Computed values

compound, space group, method, volume [Å³ per atom]
PrRh3C (praseodymium rhodium carbide), "Pm-3m, No. 221", r2SCAN meta-GGA, 15.0
W-Cr-Al compound WCrAl2, "F-43m, No. 216", r2SCAN meta-GGA, 13.7